Q: What does PET-OMat-S (machine-learned potential) give for lithium indium telluride (LiInTe2) (space group P-3m1) (+1.5% strain applied along the [11-20] axis)?
A: The volume is 28.1 Å³ per atom.

Q: What does DFT (r2SCAN) give for ReB2 (space group R-3m) (+1.6% biaxial strain in the (10-10) plane) (remark: without LO-TO splitting)?
A: The highest zone-center phonon is 857 cm⁻¹.

Task: estimate the DFT-LDA result for In7P6Sb (space group R3m).
Answer: calculated band gap 0.00 eV

Task: estimate the DFT (PBEsol) result for Pb2CGe (space group Fmm2).
Answer: density of states within about 0.2 eV of the Fermi level 0.341 states/eV per atom and mean Fermi velocity 7.216 10⁵ m/s

Task: estimate the MACE-MPA-0 (machine-learned potential) result for PdLaGe2Si (space group I4mm) (biaxially strained by -1% in the (100) plane).
Answer: energy relative to the unstrained cell 1.840 meV/atom and mean in-plane stress, positive in tension -1.502 GPa

Q: What does revPBE0 give for MgIn2Se4 (space group P-42m)?
A: The calculated smallest direct gap is 2.751 eV.

Task: estimate the DFT (r2SCAN) result for SnAg2MgS4 (space group P-42m) (biaxially strained by -2% in the (001) plane) (remark: without LO-TO splitting).
Answer: highest zone-center phonon 362 cm⁻¹

Q: What does hybrid DFT (HSE06) give for Cd2K2OSe2 (space group C2/m) (+3% biaxial strain in (010), no Poisson relaxation)?
A: The calculated smallest direct gap is 2.098 eV, the energy relative to the unstrained cell is 8.319 meV/atom and the mean in-plane stress, positive in tension is 1.608 GPa.